Calculated properties

pristine copper (111) substrate, surface Cu atom (bonded to 9 Cu, and to Si of the adsorbate; level with the adsorbate-free surface's top heavy atom; Cu-Cu 2.48 to 2.56 Å, Cu-adsorbate Si 2.53 Å; one of 2 alike) beside reacted Si2H6 (split into 2 × SiH3 (on Cu)), areal coverage of 1.14 per square nanometer by PBEsol ΔSCF on r2SCAN+rVV10 geometries (remark: its lab check passed, but had no case like this; other products may be lower) → core-level Cu 2p3/2 binding energy (from the Fermi level, calibrated to one measured line) 932.75 eV, core-level Cu 2p3/2 binding-energy shift (relative to the substrate's own line) -0.06 eV